Within r2SCAN, Si diffusion along the Σ13 (510)[001] symmetric tilt grain boundary in fcc Al (remark: this method missed its lab check) is found to have a ΔE_seg (reference: most stable solute site in bulk Al, negative = segregation favored) of -0.43 eV.